BaBe3B [P63/mmc] | DFT-r2SCAN | crystal density: 3.57 g/cm^3 | energy above the lowest-energy combination of other phases: 259 meV/atom | cohesive energy E<sub>c</sub>: 3.78 eV atom⁻¹ | density of states at the Fermi level: 0.38 per eV per atom
GaInI<sub>3</sub> [P2<sub>1</sub>/m] | r²SCAN+rVV10 | crystal density: 4.88 g/cm^3 | cohesive energy E<sub>c</sub>: 2.48 eV atom⁻¹
Cu<sub>5</sub>S<sub>3</sub> [C2/m] | DFT-PBEsol | crystal density: 5.58 g/cm^3 | energy above the lowest-energy combination of other phases: 47 meV/atom | density of states at the Fermi level: 0.40 per eV per atom
B<sub>9</sub>C<sub>2</sub>N<sub>9</sub> [R3m] | DFT-r2SCAN | crystal density: 3.50 g/cm^3 | energy above the lowest-energy combination of other phases: 121 meV/atom | cohesive energy E<sub>c</sub>: 6.80 eV atom⁻¹
TiO2 [I4/m] | DFT-PBEsol | crystal density: 3.89 g/cm^3 | energy above the lowest-energy combination of other phases: 47 meV/atom [experimental value: TiO2 (rutile, P42/mnm): density = 4.25 g/cm³]
NiBiSe [Pmn2<sub>1</sub>] | r²SCAN+rVV10 | crystal density: 9.37 g/cm^3 | energy above the lowest-energy combination of other phases: 5 meV/atom | cohesive energy E<sub>c</sub>: 3.66 eV atom⁻¹ | density of states at the Fermi level: 0.50 per eV per atom
Y4InTe3 [Pm-3m] | DFT-r2SCAN | crystal density: 5.99 g/cm^3 | energy above the lowest-energy combination of other phases: 17 meV/atom | cohesive energy E<sub>c</sub>: 4.54 eV atom⁻¹ | density of states at the Fermi level: 0.34 per eV per atom
BaNb3O6 [P63/mcm] | DFT-r2SCAN | crystal density: 5.65 g/cm^3 | energy above the lowest-energy combination of other phases: 22 meV/atom | cohesive energy E<sub>c</sub>: 6.70 eV atom⁻¹ | density of states at the Fermi level: 0.18 per eV per atom
Tl31Ga(P2O7)8 [P3], no spin | DFT-r2SCAN | crystal density: 7.41 g/cm^3 | cohesive energy E<sub>c</sub>: 4.49 eV atom⁻¹
BiSe2 [C2/m] | r²SCAN+rVV10 | crystal density: 7.30 g/cm^3 | energy above the lowest-energy combination of other phases: 15 meV/atom | cohesive energy E<sub>c</sub>: 3.00 eV atom⁻¹
GaNb<sub>3</sub>Si<sub>5</sub> [C2] | DFT-r2SCAN | crystal density: 6.07 g/cm^3 | energy above the lowest-energy combination of other phases: 26 meV/atom | cohesive energy E<sub>c</sub>: 5.54 eV atom⁻¹ | density of states at the Fermi level: 0.21 per eV per atom
PbAlRu<sub>3</sub>Ti<sub>3</sub> [I4/mmm], without spin polarization | DFT-r2SCAN | crystal density: 8.79 g/cm^3 | cohesive energy E<sub>c</sub>: 5.52 eV atom⁻¹ | density of states at the Fermi level: 0.519 per eV per atom
GaNb5O12 [Cmmm] | DFT-r2SCAN | crystal density: 5.82 g/cm^3 | energy above the lowest-energy combination of other phases: 35 meV/atom | cohesive energy E<sub>c</sub>: 6.52 eV atom⁻¹ | density of states at the Fermi level: 0.15 per eV per atom
LiNO3 [#167] | DFT-r2SCAN | crystal density: 2.42 g/cm^3 | energy above the lowest-energy combination of other phases: -268 meV/atom | cohesive energy E<sub>c</sub>: 4.01 eV atom⁻¹ [experimental value: density = 2.38 g/cm³ (298 K)]
NbTl<sub>3</sub>S<sub>4</sub> [I-43m] | r²SCAN+rVV10 | crystal density: 6.22 g/cm^3 | energy above the lowest-energy combination of other phases: -38 meV/atom | cohesive energy E<sub>c</sub>: 4.04 eV atom⁻¹
MoMn<sub>4</sub>N<sub>5</sub> [I4/m] | DFT-r2SCAN | crystal density: 6.76 g/cm^3 | energy above the lowest-energy combination of other phases: 111 meV/atom | cohesive energy E<sub>c</sub>: 4.75 eV atom⁻¹ | density of states at the Fermi level: 0.33 per eV per atom
TaInS<sub>2</sub> [P-6m2] | r²SCAN+rVV10 | crystal density: 7.28 g/cm^3 | energy above the lowest-energy combination of other phases: -39 meV/atom | cohesive energy E<sub>c</sub>: 5.27 eV atom⁻¹ | density of states at the Fermi level: 0.33 per eV per atom
Pd<sub>5</sub>MgTe<sub>4</sub> [C2] | DFT-PBEsol | crystal density: 8.28 g/cm^3 | energy above the lowest-energy combination of other phases: 73 meV/atom | density of states at the Fermi level: 0.52 per eV per atom
Ba<sub>4</sub>KCsO<sub>5</sub> [P2/m] | r²SCAN+rVV10 | crystal density: 5.30 g/cm^3 | energy above the lowest-energy combination of other phases: 19 meV/atom | cohesive energy E<sub>c</sub>: 4.63 eV atom⁻¹
AuAg<sub>3</sub>SiO<sub>4</sub> [P-1] | DFT-r2SCAN | crystal density: 7.70 g/cm^3 | energy above the lowest-energy combination of other phases: 45 meV/atom | cohesive energy E<sub>c</sub>: 4.17 eV atom⁻¹
MoSi<sub>6</sub>PSe<sub>8</sub>S<sub>8</sub> [P1] | r²SCAN+rVV10 | crystal density: 3.21 g/cm^3 | energy above the lowest-energy combination of other phases: 122 meV/atom | cohesive energy E<sub>c</sub>: 4.00 eV atom⁻¹
RhSi [Pnma] | DFT-r2SCAN | crystal density: 7.96 g/cm^3 | energy above the lowest-energy combination of other phases: -49 meV/atom | cohesive energy E<sub>c</sub>: 5.89 eV atom⁻¹ | density of states at the Fermi level: 0.27 per eV per atom [experimental value: density = 8.071 g/cm³ (MnP type, X-ray density)]
AlIn<sub>7</sub>Ra<sub>4</sub>Te<sub>16</sub> [Pm] | r²SCAN+rVV10 | crystal density: 5.70 g/cm^3 | energy above the lowest-energy combination of other phases: 21 meV/atom | cohesive energy E<sub>c</sub>: 3.39 eV atom⁻¹
YSrSi<sub>2</sub>Te<sub>6</sub> [R3] | r²SCAN+rVV10 | crystal density: 4.89 g/cm^3 | energy above the lowest-energy combination of other phases: 100 meV/atom | cohesive energy E<sub>c</sub>: 3.88 eV atom⁻¹ | density of states at the Fermi level: 0.75 per eV per atom
RhYO<sub>3</sub> [R-3] | DFT-r2SCAN | crystal density: 6.38 g/cm^3 | cohesive energy E<sub>c</sub>: 5.89 eV atom⁻¹
Bi2MgO6 [P-31m] | r²SCAN+rVV10 | crystal density: 7.27 g/cm^3 | cohesive energy E<sub>c</sub>: 3.93 eV atom⁻¹
SrPd2As2 [I4/mmm] | DFT-PBEsol | crystal density: 7.72 g/cm^3 | energy above the lowest-energy combination of other phases: 5 meV/atom | density of states at the Fermi level: 0.37 per eV per atom
Y<sub>2</sub>C<sub>3</sub>O<sub>9</sub> [Amm2] | DFT-r2SCAN | crystal density: 3.23 g/cm^3 | energy above the lowest-energy combination of other phases: 30 meV/atom | cohesive energy E<sub>c</sub>: 6.43 eV atom⁻¹
TaSnGaBa<sub>2</sub>ON<sub>2</sub> [P4/nmm] | DFT-r2SCAN | crystal density: 7.18 g/cm^3 | energy above the lowest-energy combination of other phases: 113 meV/atom | cohesive energy E<sub>c</sub>: 5.19 eV atom⁻¹ | density of states at the Fermi level: 0.08 per eV per atom
Al<sub>2</sub>Sr<sub>2</sub>O<sub>5</sub> [Pbam] | DFT-r2SCAN | crystal density: 4.78 g/cm^3 | cohesive energy E<sub>c</sub>: 5.97 eV atom⁻¹
LaYTeO6 [P212121] | DFT-r2SCAN | crystal density: 5.83 g/cm^3 | energy above the lowest-energy combination of other phases: -6 meV/atom | cohesive energy E<sub>c</sub>: 5.81 eV atom⁻¹
BaNbCN [P4/nmm] | DFT-r2SCAN | crystal density: 5.84 g/cm^3 | energy above the lowest-energy combination of other phases: 284 meV/atom | cohesive energy E<sub>c</sub>: 5.80 eV atom⁻¹ | density of states at the Fermi level: 0.13 per eV per atom